SCAN+rVV10 run on trigonal YZr2N3 in P-3m1, No. 164 finished: mean atomic volume = 12.7 Å³/atom